formula	symmetry	theory	remark	result
Sc2OsPd	P4/mmm, #123	GGA-PBEsol	-	lowest zone-centre optic mode frequency (negative when imaginary) 120.7 cm^-1
CuAu-I-type MnNi	-	GGA-PBEsol	doubtful: it relaxed to a cell whose proportions differ from the given one's by over 8%	ΔE_f -0.09 eV atom⁻¹